Relaxed structures from a DFT study of interstitial Li at the Ga core of the 30° Shockley partial in GaAs (F-43m)

They can include metastable forms and reference structures, such as a clean host or a free molecule. Learned potentials proposed many of the starting structures, and made any amorphous part.

The defect in the dipole's cell (As288Ga288Li, charge -1), relaxed in r2SCAN:
577
Lattice="21.4436 -19.6645 0.9696 20.3312 19.6645 -0.8532 0 0 16.0337" pbc="T T T"
As 12.493 9.401 -0.364
Ga 28.726 10.242 -0.281
As 17.192 6.128 -0.19
As 24.149 6.128 -0.151
Ga 19.509 6.94 -0.154
Ga 26.451 6.951 -0.202
As 19.489 9.395 -0.164
As 26.429 9.398 -0.204
Ga 14.826 10.209 -0.237
Ga 21.805 10.213 -0.155
As 14.854 12.673 -0.208
Ga 24.208 3.677 -0.099
As 21.813 12.667 -0.117
Ga 17.187 13.481 -0.13
Ga 24.127 13.491 -0.142
As 24.159 15.943 -0.065
Ga 15.155 0.39 0.034
As 17.249 15.938 -0.042
Ga 19.582 16.773 -0.012
As 12.893 -0.439 0.062
Ga 26.856 -2.869 0.238
Ga 12.953 -2.892 0.264
As 31.64 -3.597 0.402
Ga 10.731 -6.251 0.472
Ga 31.622 -6.084 0.495
As 10.717 -3.847 0.475
As 8.399 -6.994 0.607
Ga 6.133 -2.872 0.744
Ga 33.996 -2.825 0.853
As 6.215 -0.411 0.936
Ga 3.959 0.419 0.981
As 41.201 -0.427 1.113
Ga 38.927 0.416 1.173
As 4.228 2.875 1.215
As 34.139 -0.366 1.253
Ga 6.597 3.663 1.291
As 6.643 6.131 1.377
Ga 34.498 3.757 1.501
As 34.53 6.192 1.537
Ga 8.987 6.92 1.548
Ga 11.328 10.245 1.614
As 11.415 2.791 1.673
As 32.19 2.99 1.664
As 13.685 6.12 1.714
Ga 29.9 7.011 1.683
As 29.894 9.444 1.699
Ga 13.727 3.655 1.785
As 27.617 6.143 1.794
Ga 16.01 6.938 1.799
As 15.999 9.398 1.781
As 22.962 9.392 1.845
Ga 18.324 10.21 1.838
Ga 25.27 10.212 1.81
As 25.268 12.658 1.845
As 9.514 -0.614 1.949
As 18.43 2.855 1.9
As 25.372 2.858 1.91
Ga 20.737 3.671 1.915
Ga 27.661 3.692 1.857
As 20.678 6.124 1.859
Ga 22.987 6.942 1.854
As 18.341 12.667 1.876
Ga 20.663 13.488 1.897
As 23.214 -0.422 2.046
As 30.038 -0.41 1.955
Ga 11.703 0.356 2.045
Ga 18.575 0.404 2.046
Ga 25.506 0.407 2.016
As 20.712 15.943 1.982
Ga 23.033 16.778 1.964
As 16.289 -0.42 2.074
As 18.732 -16.786 2.213
Ga 21.05 -15.957 2.182
As 21.043 -3.687 2.185
Ga 16.401 -2.871 2.199
Ga 23.352 -2.873 2.19
As 21.111 -13.502 2.254
Ga 16.507 -12.665 2.312
Ga 23.435 -12.686 2.267
As 16.506 -10.218 2.332
As 23.453 -10.228 2.291
Ga 18.816 -9.404 2.289
Ga 25.779 -9.418 2.337
As 18.792 -6.954 2.269
As 25.768 -6.959 2.307
Ga 14.158 -6.15 2.336
Ga 21.102 -6.14 2.255
As 14.111 -3.702 2.273
As 28.049 -3.682 2.287
Ga 30.369 -2.833 2.327
Ga 28.093 -6.142 2.379
As 30.45 -10.263 2.48
Ga 11.883 -9.437 2.458
As 11.87 -7.006 2.478
As 32.792 -6.939 2.535
Ga 9.556 -2.965 2.463
Ga 32.155 0.654 2.485
Ga 7.241 -6.186 2.631
As 7.254 -3.753 2.7
Ga 35.133 -6.154 2.753
As 35.186 -3.691 2.84
Ga 37.544 -2.892 2.938
Ga 7.536 0.382 2.934
As 2.822 -0.422 2.975
Ga 0.548 0.418 3.036
As 37.763 -0.435 3.146
Ga 35.491 0.394 3.249
As 7.789 2.829 3.3
As 35.613 2.87 3.461
Ga 10.166 3.583 3.601
As 10.163 6.073 3.585
Ga 33.382 6.999 3.562
As 12.495 9.404 3.645
Ga 31.064 3.845 3.697
As 31.054 6.259 3.679
Ga 12.49 6.925 3.692
Ga 28.737 10.236 3.727
As 14.93 2.845 3.83
As 28.828 2.862 3.843
As 17.189 6.125 3.82
Ga 26.457 6.958 3.806
As 19.489 9.394 3.844
As 26.433 9.404 3.803
Ga 14.825 10.218 3.772
As 14.847 12.684 3.802
As 21.911 2.853 3.93
Ga 17.245 3.668 3.884
Ga 24.208 3.676 3.91
As 24.155 6.128 3.856
Ga 19.507 6.938 3.856
Ga 21.806 10.213 3.854
As 21.817 12.667 3.89
Ga 17.18 13.488 3.881
Ga 24.132 13.492 3.866
As 24.174 15.945 3.942
Ga 22.049 0.402 4.039
Ga 28.901 0.386 3.984
As 17.235 15.945 3.974
Ga 19.567 16.776 3.999
As 12.807 -0.443 4.108
As 19.759 -0.418 4.054
As 26.624 -0.425 4.057
Ga 15.095 0.394 4.057
As 22.187 -16.784 4.179
Ga 17.585 -15.957 4.233
Ga 24.524 -15.96 4.193
As 17.573 -3.69 4.206
As 24.529 -3.695 4.218
Ga 19.871 -2.869 4.177
As 17.644 -13.502 4.299
As 24.589 -13.502 4.273
Ga 19.958 -12.682 4.267
Ga 26.927 -12.697 4.34
As 19.97 -10.227 4.291
Ga 15.351 -9.404 4.347
Ga 22.287 -9.413 4.291
As 15.327 -6.96 4.331
As 22.268 -6.958 4.269
Ga 17.63 -6.139 4.273
Ga 24.587 -6.149 4.295
Ga 12.944 -2.891 4.276
Ga 26.843 -2.871 4.255
As 13.05 -10.235 4.437
As 26.953 -10.23 4.354
As 29.297 -6.939 4.409
As 31.655 -3.588 4.404
Ga 29.287 -9.417 4.459
Ga 10.701 -6.169 4.484
Ga 31.626 -6.077 4.501
As 10.665 -3.727 4.489
As 8.396 -6.991 4.615
Ga 6.162 -2.895 4.747
Ga 34.034 -2.856 4.853
As 6.311 -0.434 4.901
Ga 4.03 0.412 4.969
Ga 32.25 0.651 4.956
As 41.148 -0.423 5.134
Ga 38.863 0.415 5.201
As 4.242 2.872 5.218
As 34.375 -0.437 5.275
Ga 6.604 3.668 5.292
As 6.646 6.134 5.381
Ga 34.513 3.765 5.489
As 34.539 6.198 5.543
As 32.227 2.99 5.645
Ga 8.991 6.919 5.556
Ga 11.327 10.248 5.622
As 11.394 2.794 5.68
As 13.68 6.114 5.724
Ga 29.902 7.012 5.711
As 29.894 9.444 5.719
Ga 13.72 3.646 5.798
Ga 27.659 3.693 5.834
As 27.616 6.144 5.802
Ga 16.006 6.935 5.807
As 15.998 9.396 5.786
Ga 18.323 10.209 5.844
Ga 25.271 10.209 5.82
As 18.434 2.855 5.908
As 25.37 2.857 5.919
Ga 20.74 3.671 5.924
As 20.68 6.124 5.866
Ga 22.989 6.94 5.86
As 22.962 9.391 5.853
As 18.343 12.665 5.879
As 25.266 12.654 5.857
Ga 20.665 13.488 5.902
As 30.222 -0.36 5.957
Ga 18.589 0.404 6.04
Ga 25.476 0.405 6.046
As 20.717 15.943 5.982
Ga 23.037 16.781 5.966
As 16.305 -0.422 6.057
As 23.193 -0.424 6.068
Ga 11.59 0.36 6.085
As 18.716 -16.787 6.222
Ga 21.039 -15.958 6.192
As 21.039 -3.688 6.197
Ga 16.404 -2.873 6.2
Ga 23.347 -2.874 6.201
As 21.107 -13.502 6.264
Ga 16.511 -12.66 6.318
Ga 23.431 -12.683 6.276
As 16.508 -10.214 6.343
As 23.454 -10.225 6.299
Ga 18.817 -9.402 6.299
Ga 25.782 -9.414 6.346
As 18.791 -6.953 6.281
As 25.776 -6.952 6.315
Ga 14.162 -6.152 6.339
Ga 21.101 -6.14 6.265
As 14.115 -3.705 6.275
As 28.071 -3.663 6.29
Ga 30.396 -2.798 6.325
Ga 28.103 -6.128 6.384
As 30.451 -10.264 6.489
Ga 11.883 -9.439 6.45
As 11.872 -7.008 6.452
As 32.789 -6.936 6.546
Ga 7.24 -6.193 6.645
Ga 9.54 -2.972 6.557
As 7.242 -3.761 6.728
Ga 35.129 -6.154 6.774
As 35.174 -3.692 6.876
Ga 37.527 -2.882 6.958
As 9.574 -0.606 7.012
As 2.844 -0.418 6.952
Ga 0.567 0.418 7.015
Ga 7.397 0.395 6.965
As 37.705 -0.421 7.202
Ga 35.423 0.45 7.329
As 7.765 2.831 7.309
As 35.602 2.905 7.48
Ga 10.156 3.573 7.618
As 10.157 6.066 7.597
Ga 33.378 6.996 7.568
Ga 31.072 3.747 7.68
As 31.071 6.19 7.681
Ga 12.485 6.923 7.7
As 12.493 9.402 7.653
Ga 28.729 10.237 7.736
As 14.938 2.842 7.838
As 28.808 2.889 7.842
As 17.192 6.128 7.827
Ga 26.455 6.948 7.815
As 26.43 9.396 7.813
Ga 14.826 10.21 7.78
As 14.854 12.673 7.809
Ga 28.98 0.446 7.919
As 21.913 2.852 7.941
Ga 17.246 3.673 7.89
Ga 24.212 3.676 7.919
As 24.152 6.126 7.866
Ga 19.509 6.941 7.863
As 19.489 9.395 7.852
Ga 21.805 10.213 7.861
As 21.813 12.667 7.899
Ga 17.186 13.484 7.885
Ga 24.126 13.491 7.875
As 26.691 -0.412 8.034
As 17.248 15.94 7.972
As 24.159 15.943 7.951
Ga 19.581 16.775 8.004
As 12.893 -0.439 8.079
As 19.741 -0.418 8.07
Ga 15.155 0.39 8.051
Ga 22.034 0.4 8.058
As 22.191 -16.785 8.181
Ga 17.584 -15.953 8.247
Ga 24.528 -15.961 8.196
As 17.565 -3.688 8.216
As 24.539 -3.687 8.224
Ga 19.865 -2.869 8.188
As 17.643 -13.498 8.309
As 24.591 -13.503 8.277
Ga 19.958 -12.68 8.276
Ga 26.929 -12.701 8.347
As 19.973 -10.225 8.299
Ga 22.29 -9.41 8.3
As 15.32 -6.96 8.342
As 22.273 -6.955 8.276
Ga 17.623 -6.138 8.283
Ga 24.593 -6.143 8.302
Ga 12.953 -2.892 8.28
Ga 26.855 -2.862 8.254
As 13.039 -10.229 8.446
As 26.953 -10.233 8.363
Ga 15.344 -9.407 8.356
As 29.294 -6.939 8.417
As 31.641 -3.59 8.415
Ga 29.286 -9.416 8.466
Ga 10.732 -6.252 8.489
Ga 31.622 -6.076 8.512
As 10.717 -3.847 8.492
As 8.4 -6.998 8.624
Ga 6.133 -2.872 8.76
Ga 33.997 -2.82 8.874
As 6.214 -0.41 8.951
Ga 3.958 0.419 8.995
As 41.199 -0.426 9.128
Ga 38.923 0.415 9.182
As 4.228 2.875 9.231
As 34.176 -0.374 9.29
Ga 6.596 3.664 9.307
As 6.642 6.132 9.394
Ga 34.498 3.756 9.522
As 34.533 6.192 9.554
Ga 8.987 6.92 9.565
Ga 11.327 10.247 9.63
As 11.414 2.791 9.69
As 32.192 3.01 9.691
As 13.685 6.12 9.73
Ga 29.908 7.003 9.695
As 29.896 9.438 9.717
Ga 13.726 3.655 9.801
As 27.621 6.142 9.811
Ga 16.009 6.938 9.816
As 15.999 9.398 9.797
Ga 25.271 10.211 9.825
As 18.431 2.855 9.916
As 25.379 2.857 9.928
Ga 20.737 3.671 9.931
Ga 27.669 3.69 9.865
As 20.678 6.124 9.875
Ga 22.987 6.942 9.869
As 22.962 9.392 9.861
Ga 18.324 10.21 9.853
As 18.341 12.667 9.891
As 25.268 12.658 9.861
Ga 20.663 13.488 9.913
As 9.513 -0.614 9.964
As 30.037 -0.413 9.974
Ga 25.522 0.406 10.032
As 20.712 15.943 9.997
Ga 23.033 16.779 9.981
As 16.289 -0.42 10.091
As 23.225 -0.42 10.066
Ga 11.702 0.356 10.062
Ga 18.576 0.404 10.062
As 18.728 -16.787 10.227
Ga 21.046 -15.957 10.198
As 21.045 -3.686 10.202
Ga 16.401 -2.871 10.216
Ga 23.354 -2.871 10.207
As 21.11 -13.502 10.271
Ga 16.506 -12.663 10.328
Ga 23.434 -12.686 10.284
As 16.507 -10.217 10.349
As 23.453 -10.228 10.308
Ga 18.817 -9.403 10.306
As 18.793 -6.953 10.286
As 25.769 -6.959 10.324
Ga 21.103 -6.138 10.272
As 14.111 -3.702 10.29
As 28.049 -3.682 10.301
Ga 30.369 -2.831 10.341
Ga 32.168 0.657 10.3
Ga 25.779 -9.418 10.353
Ga 14.158 -6.15 10.353
Ga 28.093 -6.141 10.394
As 30.45 -10.263 10.496
Ga 11.883 -9.438 10.475
As 11.87 -7.006 10.495
Ga 9.555 -2.965 10.479
As 32.792 -6.937 10.551
Ga 7.242 -6.187 10.647
As 7.254 -3.754 10.716
Ga 35.134 -6.156 10.772
As 35.19 -3.694 10.858
Ga 37.548 -2.894 10.956
As 2.824 -0.421 10.991
Ga 0.549 0.418 11.05
Ga 7.535 0.382 10.95
As 37.784 -0.439 11.17
Ga 35.511 0.373 11.261
As 7.788 2.829 11.317
As 35.619 2.858 11.476
Ga 10.165 3.583 11.618
As 10.163 6.073 11.601
Ga 33.385 7 11.577
Ga 31.072 3.849 11.706
As 31.057 6.261 11.703
Ga 12.49 6.925 11.708
As 12.495 9.403 11.661
Ga 28.737 10.236 11.741
As 14.93 2.845 11.847
As 17.189 6.125 11.836
Ga 26.457 6.958 11.819
As 26.433 9.405 11.819
Ga 14.825 10.215 11.789
As 14.848 12.681 11.82
As 21.912 2.854 11.946
As 28.834 2.875 11.864
Ga 17.244 3.668 11.9
Ga 24.209 3.676 11.923
As 24.155 6.128 11.872
Ga 19.507 6.939 11.872
As 19.489 9.394 11.86
Ga 21.806 10.213 11.87
As 21.817 12.667 11.906
Ga 17.182 13.484 11.898
Ga 24.132 13.492 11.882
Ga 28.923 0.405 11.998
As 17.239 15.941 11.99
As 24.174 15.945 11.958
Ga 19.571 16.775 12.017
As 12.806 -0.442 12.125
As 19.76 -0.417 12.07
As 26.645 -0.421 12.081
Ga 15.094 0.394 12.073
Ga 22.051 0.402 12.053
As 22.187 -16.784 12.193
Ga 17.585 -15.959 12.249
Ga 24.524 -15.96 12.209
As 17.574 -3.689 12.222
As 24.534 -3.691 12.235
Ga 19.872 -2.869 12.194
As 17.645 -13.503 12.315
As 24.59 -13.501 12.289
Ga 19.959 -12.682 12.283
As 19.971 -10.227 12.308
Ga 22.288 -9.412 12.308
As 15.328 -6.959 12.348
As 22.27 -6.957 12.285
Ga 17.63 -6.139 12.29
Ga 24.589 -6.146 12.312
Ga 12.943 -2.89 12.293
Ga 26.849 -2.869 12.271
Ga 26.927 -12.696 12.356
As 26.953 -10.23 12.371
Ga 15.352 -9.403 12.364
As 29.298 -6.938 12.424
As 31.655 -3.586 12.42
As 13.051 -10.234 12.455
Ga 29.288 -9.416 12.475
Ga 10.7 -6.168 12.5
Ga 31.627 -6.076 12.517
As 10.664 -3.726 12.506
As 8.396 -6.99 12.631
Ga 6.162 -2.895 12.763
Ga 32.264 0.654 12.771
Ga 34.036 -2.858 12.867
As 6.311 -0.434 12.918
Ga 4.03 0.412 12.985
As 41.16 -0.425 13.153
Ga 38.88 0.416 13.215
As 4.242 2.872 13.234
As 34.373 -0.433 13.294
Ga 6.604 3.668 13.309
As 6.646 6.134 13.397
Ga 34.526 3.76 13.501
As 34.542 6.194 13.558
Ga 8.991 6.918 13.573
Ga 11.327 10.246 13.639
As 11.394 2.794 13.696
As 32.234 2.975 13.67
As 13.68 6.113 13.741
Ga 29.896 7.021 13.723
As 29.892 9.45 13.736
Ga 13.719 3.646 13.814
Ga 27.653 3.699 13.847
As 27.613 6.149 13.819
Ga 16.006 6.934 13.824
As 15.998 9.395 13.804
Ga 25.27 10.209 13.835
As 18.434 2.855 13.924
As 25.367 2.86 13.935
Ga 20.74 3.671 13.939
As 20.679 6.124 13.883
Ga 22.988 6.941 13.875
As 22.961 9.391 13.87
Ga 18.324 10.207 13.861
As 18.344 12.664 13.897
As 25.265 12.655 13.873
Ga 20.666 13.487 13.919
As 30.261 -0.35 13.994
As 20.718 15.942 14
Ga 23.039 16.781 13.984
As 16.305 -0.422 14.073
As 23.193 -0.424 14.084
Ga 11.59 0.36 14.102
Ga 18.588 0.404 14.054
Ga 25.475 0.408 14.055
As 18.721 -16.786 14.238
Ga 21.043 -15.957 14.209
As 21.04 -3.688 14.214
Ga 16.404 -2.873 14.217
Ga 23.348 -2.874 14.217
As 21.108 -13.501 14.28
Ga 16.514 -12.661 14.333
Ga 23.433 -12.682 14.293
As 23.455 -10.223 14.316
Ga 18.818 -9.403 14.316
As 18.791 -6.953 14.297
As 25.778 -6.95 14.332
Ga 21.101 -6.14 14.282
As 14.115 -3.705 14.292
As 28.076 -3.66 14.307
Ga 30.403 -2.801 14.348
As 16.509 -10.215 14.359
Ga 25.783 -9.412 14.363
Ga 14.162 -6.152 14.356
Ga 28.106 -6.127 14.401
As 30.451 -10.264 14.506
Ga 11.883 -9.437 14.466
As 11.872 -7.006 14.469
As 32.789 -6.938 14.561
Ga 9.54 -2.971 14.574
Ga 7.239 -6.192 14.661
As 7.241 -3.76 14.744
Ga 35.13 -6.157 14.79
As 35.176 -3.693 14.89
Ga 37.531 -2.894 14.974
As 9.574 -0.605 15.032
As 2.848 -0.419 14.971
Ga 0.572 0.418 15.035
Ga 7.397 0.394 14.982
As 37.729 -0.433 15.218
Ga 35.463 0.445 15.335
As 7.765 2.831 15.326
As 35.613 2.904 15.497
Li 32.223 0.869 15.645
Ga 10.156 3.573 15.635
As 10.158 6.066 15.614
Ga 33.387 6.999 15.582
Ga 31.05 3.785 15.699
As 31.071 6.214 15.697
Ga 12.486 6.922 15.717
Ga 28.948 0.446 15.945
As 14.938 2.842 15.854
As 28.796 2.894 15.86
Ga 17.246 3.672 15.907
As 21.91 2.853 15.957
As 19.738 -0.418 16.085
As 26.673 -0.419 16.051
Ga 22.029 0.401 16.072
As 22.193 -16.785 16.198
Ga 24.53 -15.961 16.213
As 17.565 -3.688 16.233
As 24.538 -3.688 16.241
Ga 19.865 -2.869 16.204
Ga 17.598 -15.951 16.264
As 17.645 -13.497 16.326
As 24.591 -13.503 16.294
Ga 19.96 -12.68 16.293
As 19.973 -10.225 16.316
Ga 22.291 -9.41 16.317
As 22.273 -6.955 16.293
Ga 17.623 -6.138 16.299
Ga 24.593 -6.144 16.319
Ga 26.929 -12.701 16.364
As 26.953 -10.234 16.379
Ga 15.346 -9.406 16.372
As 15.32 -6.96 16.358
As 29.293 -6.941 16.435
As 13.039 -10.227 16.462
Ga 29.286 -9.418 16.483
